Calculated properties

| formula | symmetry | case | functional | remark | result |
|---|---|---|---|---|---|
| MgZn3S2Te2 | P3m1 | Al substituting for Mg (next to 3 S and 1 Te), 1 in 6 | HSE06 hybrid DFT | doubtful | calculated largest gap near E<sub>F</sub> 1.058 eV; total spin moment m<sub>s</sub> of the cell 0.002 μB; largest local magnetic moment (spin contribution) 0.002 μB |
| hexagonal LuAgSn (10-10) surface | P6<sub>3</sub>mc | 8.0 Å film | HISS | - | calculated band gap 0.00 eV |
| trigonal HfTi<sub>2</sub>Te<sub>6</sub> | P-31m | - | PET-MAD-S 1.6 (machine-learned potential) | doubtful: it includes the strain energy of another functional's geometry | formation energy -0.88 eV per atom |
| cubic Pt<sub>7</sub>Sn | Fm-3m | neutral platinum-on-tin antisite defect, 32-atom cell | DFT (PBEsol) | - | N(E) within ~0.4 eV of E<sub>F</sub> 1.146 states/eV per atom |
| monoclinic KN<sub>2</sub>O<sub>2</sub>SF<sub>5</sub> | P2<sub>1</sub>/m | chlorine at the sulfur position, 1 in 4 | PET-OMat-S+D3(BJ) (machine-learned potential) | doubtful: it relaxed to a cell whose proportions differ from the given one's by over 8% | ΔE<sub>sub</sub> 6.53 eV |
| RuCo4Cu9 | P-6m2 | Au substituting for Cu (site 3 of 5), 11.1% Au | r2SCAN meta-GGA | - | N(E) within ~0.4 eV of E<sub>F</sub> 0.610 states/eV per atom; spin polarization P close to the Fermi level -33.76 %; total spin moment m<sub>s</sub> of the cell 8.385 μB; largest local magnetic moment (spin contribution) 2.015 μB |
| PtNi6Zn2 | C2/m | (100) surface, 11.3 Å film | HISS | doubtful: it includes the strain energy of another functional's geometry | γ<sub>surf</sub> 0.80 J m⁻² |
| tetragonal La<sub>2</sub>Cr<sub>2</sub>CSi<sub>2</sub> (100) surface | I4/mmm | 6.0 Å film | DFT (PBEsol) | - | magnetization M 0.26 μ_B/atom |
| TaRuPtPd | Pmmm | neutral Pd-on-Pt antisite, 32-atom cell, from the pure elements | PET-OMAD-S (machine-learned potential) | - | formation enthalpy 0.46 eV |
| Cu2ZnSnS4 | Pmn21 | Bi substituting for S (site 3 of 3), 1 in 16 | SOGGA | - | total spin moment m<sub>s</sub> of the cell 0.978 μB; largest local magnetic moment (spin contribution) 0.201 μB |
| Mg2LaAu4Zn | R-3m | (11-20) surface, 6.8 Å film | r2SCAN meta-GGA | - | N(E) within ~0.2 eV of E<sub>F</sub> 0.569 states/eV per atom |
| tetragonal VPd<sub>2</sub>NiGe<sub>2</sub> | P-4m2 | - | DFT (PBEsol) | - | N(E) within ~0.4 eV of E<sub>F</sub> 0.851 states/eV per atom; spin polarization P close to the Fermi level -8.10 %; largest local magnetic moment (spin contribution) 1.404 μB |
| tetragonal ThCuAsO (100) surface | P4/nmm | 3.9 Å film | SG4 | - | γ<sub>surf</sub> 1.27 J m⁻² |
| hexagonal Y<sub>2</sub>Fe<sub>3</sub>Si | P6<sub>3</sub>/mmc | - | HSE06 hybrid DFT | - | calculated band gap 0.00 eV |
| zircon-type ytterbium vanadate (110) surface | - | 4.9 Å film | r2SCAN meta-GGA | 4f levels left out; 4f moments left out | largest local magnetic moment (spin contribution) 0.000 μB |
| ordered RuCl2.5Br0.5 | Amm2 | S_Cl (site 1 of 3), 1 in 20 | rev-vdW-DF2 | doubtful: it includes the strain energy of another functional's geometry | ΔE<sub>sub</sub> 0.61 eV |
| 2H-tantalum disulphide | - | tin at the tantalum position, 1 in 8 | HSE06+D3(BJ) | - | ΔE<sub>sub</sub> 4.10 eV |
| NiC4N2H8O4 | C2/m | sheet, 2 layers | rVV10 | - | harmonic mean of the directional hole effective masses 1.093 mₑ; largest local magnetic moment (spin contribution) 1.587 μB |
| tetragonal Ni<sub>9</sub>Si<sub>2</sub>Sb | P4/mmm | neutral antimony vacancy, 48-atom cell | r2SCAN meta-GGA | - | N(E) within ~0.4 eV of E<sub>F</sub> 0.745 states/eV per atom |
| monoclinic Cu<sub>2</sub>ZnSiSSe<sub>3</sub> | Cm | - | DFT (PBEsol) | - | formation energy -0.43 eV per atom |
| GdNbO4 | I41/a | (101) surface, 14.2 Å film | r2SCAN meta-GGA | - | largest local magnetic moment (spin contribution) 6.937 μB |
| tetragonal Ti<sub>3</sub>Nb<sub>2</sub>Ru<sub>5</sub> (101) surface | P4/mmm | 9.0 Å film | HISS | - | N(E) within ~0.2 eV of E<sub>F</sub> 0.400 states/eV per atom |
| trigonal RbMgSbBr<sub>6</sub> (11-20) surface | P312 | 14.1 Å film | HSE06 hybrid DFT | - | electron affinity χ 3.52 eV |
| orthorhombic Sr<sub>2</sub>BeP<sub>2</sub> (100) surface | Cmc2<sub>1</sub> | 3.9 Å film | HSEsol+SOC | - | calculated band gap 2.12 eV |